Calculated properties

Pt4Ti4GeSi3 in #121 | PBEsol+DMFT | largest lasting magnetic moment of any d shell in the paramagnetic regime 0.032 Bohr magnetons | max. instantaneous d moment 1.575 Bohr magnetons
PtVS4 in #12, neutral S antisite on the Pt site, 36-atom cell | PBEsol+DMFT | largest lasting magnetic moment of any d shell in the paramagnetic regime 0.939 Bohr magnetons | max. instantaneous d moment 1.973 Bohr magnetons